DFT results

TiZrTe4 (P-3m1, #164) by LDA (VWN) => calculated E_g 0.0 eV